First-principles data

Ba2BiSbO6 [R-3, #148]; GGA-PBEsol (remark: doubtful: the cell and its end members may not have kept one structure); energy of mixing ΔE_mix (reference states: BaBiO3 and BaSbO3, both in space group R-3) -116.3 meV atom⁻¹